compound; symmetry; method; energy of mixing from SnGe2SiTe8 and SnGe2SiS8 in the P-4 structure [meV/atom]
ordered Sn0.25Ge0.5Si0.25Te0.5S1.5; No. 1; r²SCAN; 19.03